Calculated properties

crystal  symmetry  case  functional  calculated band gap [eV]
InAlS3  R3m  -  M08-SO  5.01
MnCo  Pmma  biaxially strained by +0.5% in the (001) plane  WC  0.00
Al3N2P  P31m  lattice parameters set to Ga3N2P values  hybrid DFT (HSE06)  1.98
Y2ZrN3  P-3m1  at p = 4 GPa  HSE12s  0.00
Ca3Mg  P63/mmc  -  hybrid DFT (HSE06)  0.00
GeSi4C5  Imm2  on the lattice of SnSi4C5  AK13  2.24
Ta2NbWCu2  Cmmm  -  hybrid DFT (HSE06)  0.00
SrAgIn  C2/m  -  HISS  0.00